Computed values

When Ge2SiN4 (space group Pm) (+1.2% shear strain between [001] and [010]) is calculated with PBEsol (remark: doubtful), the hole mass (harmonic mean over directions) is 5.413 m_e.